TASK on r²SCAN+rVV10 geometries run on γ-polytype InSe (R3m) where Cd occupies 6.25% of the In sites, dopant density 1.1 × 10²¹ cm⁻³, bulk layered crystal, periodic array of neutral dopants, site beside 3 Se and 1 In (in its layer's lower half, along z), at the undoped r2SCAN+rVV10 lattice, site symmetry 3m, no spin-orbit coupling (remark: not checked against measurements; another form is close in energy, and other methods may prefer it; the mass is rough, as the band is strongly mixed) finished: band velocity renormalization v/v_undoped at the Fermi surface (corrected for Brillouin-zone folding) = 0.99
HSE06 on r²SCAN geometries run on MgZnO2 (Pmc21) with In on 12.5% of the Mg sites (2.6×10²¹ cm⁻³), ordered alloy, periodic array of neutral dopants, at the undoped r2SCAN lattice, no spin-orbit coupling (remark: not checked against measurements; the mass is rough, as the band is strongly mixed) finished: band velocity renormalization v/v_undoped at the Fermi surface (corrected for Brillouin-zone folding) = 0.95